Calculated properties

[r2SCAN+rVV10] SnBiSbTe₄ (R3m), 2D form, 2 ML (remark: doubtful): valence band maximum below the vacuum level = 4.94 eV
[revTPSS] RhTaO₄ (I4₁md), (110) face, 9.5 Å thick: valence band maximum below the vacuum level = 6.47 eV
[PBE+D3(BJ)] ordered GaP₀.₅As₀.₅ (P3m1), (11-20) face, 5.9 Å thick: valence band maximum below the vacuum level = 5.44 eV
[BLYP] tetrarooseveltite (BiAsO₄), (001) face, 11.6 Å thick: valence band maximum below the vacuum level = 7.11 eV
[DFT-LDA] AlN (F-43m), (110) surface, 10.9 Å film: valence band maximum below the vacuum level = 5.86 eV; vs lab value: AlN (P63mc): ionisation energy = 9.5 eV (air-exposed epitaxial film, unchanged after sputter and anneal, synchrotron ARUPS)
[DFT (PBE)] ordered Sc₀.₇₅In₀.₂₅N (R-3m), (11-20) face, 8.0 Å thick: valence band maximum below the vacuum level = 3.70 eV
[SCAN] Sn₂GeSeTe₂ (P3m1), (11-20) face, 4.3 Å thick: valence band maximum below the vacuum level = 4.71 eV
[DFT (PBE)] Ga₂AlSb₃ (P3m1), (11-20) face, 6.6 Å thick: valence band maximum below the vacuum level = 4.69 eV
[HSE06@PBE] NaSi₂N₃ (Cmc2₁), (110) face, 14.3 Å thick: valence band maximum below the vacuum level = 5.34 eV
[r2SCAN+D3(BJ)] SrSi₂ (R-3m), (11-20) face, 5.8 Å thick: valence band maximum below the vacuum level = 2.09 eV
[HSE06 hybrid DFT] wurtzite MgO (P63mc), (11-20) surface, 9.9 Å film: valence band maximum below the vacuum level = 6.73 eV; vs lab value: MgO (Fm-3m): ionisation energy = 6.7 eV (MIES)
[DFT-LDA] ordered Mg₀.₅Zn₀.₅O (P-6m2), (11-20) face, 5.2 Å thick: valence band maximum below the vacuum level = 5.25 eV